Calculated properties

RuSi (space group Pm-3m), Cl migration by the interstitial mechanism | RPBE on rescaled r2SCAN geometries (remark: not checked against measurements; the small cell strains the interstitial, raising its energy; the small cell strains the saddle, raising its energy) | migration barrier for 3D diffusion without ZPE correction 0.61 eV | 3D diffusion barrier with r2SCAN zero-point correction 0.61 eV